Computed values

We ran r²SCAN on antiperovskite Ba3SnO in Pm-3m (+3% uniaxial strain along [001]) and found that its E_strained − E_unstrained is 4.883 meV/atom and its uniaxial tensile stress (negative in compression) is 1.712 GPa.
We ran GGA-PBEsol on Co5GaC2 in Immm, #71 (ε_biax = -0.5% in the (001) plane) (remark: doubtful) and found that its E_strained − E_unstrained is 0.487 meV/atom and its spin polarization P close to the Fermi level is -7.26 %.
When Fe3GaN in Cmcm, #63 (ε_biax = +0.5% in the (001) plane) is calculated with PET-OMat-S (machine-learned potential), the E_strained − E_unstrained is 0.438 meV/atom and the mean biaxial stress (tension positive) is 1.177 GPa.
When Cs2NaMnH6 in P-3m1, #164 (ε_biax = +3% in the (0001) plane) is calculated with MACE-MPA-0 (machine-learned potential), the E_strained − E_unstrained is 5.425 meV/atom and the mean biaxial stress (tension positive) is 1.417 GPa.
We ran MACE-MPA-0 (machine-learned potential) on Ir3Si2 in P-3m1, #164 (ε_biax = -2% in the (0001) plane) and found that its E_strained − E_unstrained is 12.23 meV/atom and its mean biaxial stress (tension positive) is -6.865 GPa.
When Ru4CoAu4 in I4/mmm, #139 (ε_biax = -3.6% in the (100) plane) is calculated with HSE (remark: doubtful), the E_strained − E_unstrained is 33.27 meV/atom and the mean biaxial stress (tension positive) is -8.942 GPa.
We ran CHGNet 0.3.0 (machine-learned potential) on Gd2BiO2 in I4/mmm, #139 (ε_biax = -1% in the (001) plane) and found that its E_strained − E_unstrained is 2.219 meV/atom and its mean biaxial stress (tension positive) is -1.761 GPa.
When zircon-type LuVO4 in I41/amd (+1% uniaxial strain along [110]) is calculated with GGA-PBEsol, the E_strained − E_unstrained is 0.204 meV/atom and the uniaxial tensile stress (negative in compression) is 0.773 GPa.
When W2Ir3Co3 in P-6m2, #187 (ε_biax = +0.75% in the (11-20) plane) is calculated with PET-OMat-S (machine-learned potential), the E_strained − E_unstrained is 2.696 meV/atom and the mean biaxial stress (tension positive) is 4.296 GPa.
When Sn4Ge4SeSTe6 in Pm, #6 (ε_biax = +1% in the (001) plane) is calculated with GGA-PBEsol, the E_strained − E_unstrained is 1.235 meV/atom and the mean biaxial stress (tension positive) is 0.789 GPa.
We ran PET-OMat-S (machine-learned potential) on Nb5MoCo4 in P4/mmm, #123 ((001) plane strained biaxially by -1.5%, remaining dimensions unchanged) (remark: doubtful: it relaxed to a cell whose proportions differ from the given one's by over 8%) and found that its E_strained − E_unstrained is 8.836 meV/atom and its mean biaxial stress (tension positive) is -6.403 GPa.
We ran PET-OMat-S (machine-learned potential) on wurtzite MgTe ([1-100]–[11-20] shear strain: +5.4%) and found that its E_strained − E_unstrained is 3.586 meV/atom and its shear stress component is 0.638 GPa.
We ran GGA-PBEsol on tetragonal WO3 in P4/nmm, #129 ([100]–[001] shear strain: +2.25%) and found that its E_strained − E_unstrained is 1.343 meV/atom and its shear stress component is 1.366 GPa.
When MgCdZn4O6 in P3, #143 (ε_biax = +1.5% in the (0001) plane) is calculated with MACE-MPA-0 (machine-learned potential), the E_strained − E_unstrained is 3.079 meV/atom and the mean biaxial stress (tension positive) is 2.491 GPa.
We ran PET-OMat-S (machine-learned potential) on LT-TiPtGe (ε_biax = -1.2% in the (110) plane) and found that its E_strained − E_unstrained is 4.313 meV/atom and its mean biaxial stress (tension positive) is -3.252 GPa.
When MnFe5Pd2 in Pmmm, #47 ((001) plane strained biaxially by +2%, remaining dimensions unchanged) is calculated with SevenNet-0 (machine-learned potential) (remark: doubtful: it relaxed to a cell whose proportions differ from the given one's by over 8%), the E_strained − E_unstrained is 10.14 meV/atom and the mean biaxial stress (tension positive) is 5.895 GPa.